First-principles data

PBE0-D3(BJ) gives the gas-phase reaction GeMe2F2 → GeMe2F + F a BDE at 298 K of 541.8 kJ/mol and an entropy of reaction at 298 K and 1 bar of 148 J/(mol K).
r²SCAN-D4//PBE0-D3(BJ) predicts that the gas-phase reaction InF3(SMe2) → InF3 + Me2S (remark: this method missed its lab check) has a BDE at 298 K of 129.4 kJ/mol.
ωB97M(2)//PBE0-D3(BJ) gives the gas-phase reaction CoCp(CO)(NMe3) → CoCp(CO) + NMe3 (remark: this method missed its lab check; a ground state's spin is unsure) a BDE at 298 K of 63.8 kJ/mol.
ωB97M-V//PBE0-D3(BJ) predicts that the gas-phase reaction AlF3(AsH3) → AlF3 + AsH3 (remark: this method missed its lab check) has a BDE at 298 K of 65.2 kJ/mol, a Gibbs energy change on reaction at 298 K and 1 bar of 26 kJ/mol, a Gibbs energy change on reaction at 500 K and 1 bar of -2 kJ/mol and a Gibbs energy change on reaction at 700 K and 1 bar of -29 kJ/mol.
CCSD(T)//PBE0-D3(BJ) predicts that the gas-phase reaction PdBr2 → PdBr + Br (remark: not checked against measurements; a ground state's spin is unsure) has a BDE at 298 K of 190.7 kJ/mol.
r²SCAN-D4//PBE0-D3(BJ) predicts that the gas-phase reaction Hf(NMe2)4(AsH3) → Hf(NMe2)4 + AsH3 (remark: not checked against measurements; a ligand is only loosely held) has a BDE at 298 K of 11.1 kJ/mol.
ωB97M-V//PBE0-D3(BJ) gives the gas-phase reaction SnMeCl3 → SnMeCl2 + Cl a BDE at 298 K of 370.7 kJ/mol, a Gibbs energy change on reaction at 298 K and 1 bar of 327 kJ/mol, a Gibbs energy change on reaction at 500 K and 1 bar of 297 kJ/mol and a Gibbs energy change on reaction at 700 K and 1 bar of 267 kJ/mol.
ωB97M-V//PBE0-D3(BJ) predicts that the gas-phase reaction AsH2(OH) → AsH2 + OH (remark: not checked against measurements) has a BDE at 298 K of 319.3 kJ/mol, a Gibbs energy change on reaction at 298 K and 1 bar of 276 kJ/mol, a Gibbs energy change on reaction at 500 K and 1 bar of 246 kJ/mol and a Gibbs energy change on reaction at 700 K and 1 bar of 216 kJ/mol.
r²SCAN-D4//PBE0-D3(BJ) gives the gas-phase reaction Fe(C4H6)(CO)3 → Fe(C4H6)(CO)2 + CO (C4H6: butadiene) (remark: this method missed its lab check; a ground state's spin is unsure) a BDE at 298 K of 216.8 kJ/mol.
ωB97M(2)//PBE0-D3(BJ) gives the gas-phase reaction Si(OH)3 → Si(OH)2 + OH (remark: not checked against measurements) a BDE at 298 K of 322.1 kJ/mol.
ωB97M-V//PBE0-D3(BJ) gives the gas-phase reaction SeH(SMe) → SeH + SMe (remark: not checked against measurements) a BDE at 298 K of 225.9 kJ/mol, a Gibbs energy change on reaction at 298 K and 1 bar of 186 kJ/mol, a Gibbs energy change on reaction at 500 K and 1 bar of 158 kJ/mol and a Gibbs energy change on reaction at 700 K and 1 bar of 131 kJ/mol.
CCSD(T)//PBE0-D3(BJ) predicts that the gas-phase reaction Fe(CO)4(SMe2) → Fe(CO)3(SMe2) + CO (remark: a ground state's spin is unsure; a large T1 diagnostic) has a BDE at 298 K of 155.8 kJ/mol.